Simulation summary

a-InGaZnO (In:Ga:Zn = 1:4:1), O atom (bonded to 1 In, 1 Ga and 2 Zn; 2.88 Å from the defect) at an O vacancy holding one H (charge -1; as H on metal; the missing O was bonded to 1 In, 1 Ga and 1 Zn; nearest metals Zn at 2.2 Å, Ga at 2.2 Å, In at 2.5 Å, Ga at 2.8 Å and Zn at 3.1 Å) by DFT-r2SCAN (remark: not checked against measurements; a learned potential made the glass; it may ionize in a larger cell; metals trap two of the electrons, and in HSE06 such forms are almost never as stable as charge +1; without the cell's charged background, about 0.2 eV higher per unit of positive charge; with the core hole its sign may differ) => initial-state O 1s binding energy relative to the average for oxygen in the defect-free film -0.02 eV, initial-state contribution to the O 1s binding energy shift, referenced to the same atom with no defect present 0.00 eV
amorphous In-Ga oxide (In:Ga = 3:1), O atom (bonded to 3 In at 2.02 to 2.10 Å), defect-free, quenched sample 6 by LAK on r2SCAN geometries (remark: such values missed their lab check; a learned potential made the glass) => ¹⁷O quadrupolar coupling constant C_Q 6.24 MHz